First-principles data

Calculations on intermetallic Hf6PtBi2 [P-62m] with r2SCAN yield a cell volume per atom of 21.9 Å3/atom.